Q: What does HSE06-D3(BJ)//r²SCAN+rVV10 give for the reaction SiHCl3(g) → SiHCl2* + Cl* (dissociative adsorption; SiHCl2 goes to the Ge atom and Cl to the B atom) at the two atoms of one dimer (bare Ge and bare B) on otherwise H-covered Ge(001)-2×1 (2.56 nm² cell) (remark: not checked against measurements)?
A: The adsorption energy prior to reaction, negative for binding is -0.56 eV.

Task: estimate the PBEsol ΔSCF on r²SCAN+rVV10 geometries result for a C atom (in CH3In; bonded to 3 H and In) of the adsorbed product of the step O-H* + O-InMe2* → (O)2InMe* + CH4 (earlier: InMe3 binds at O-H and loses Me as CH4) on hydroxylated α-Al$_{2}$O$_{3}$(0001) surface with 15.3 bridging OH groups per nm² (areal coverage of 0.73 per square nanometer) (remark: not checked against measurements; the product may have lower forms).
Answer: ΔBE(C 1s) vs. C bonded to 3 H and In in InMe3(g) -0.83 eV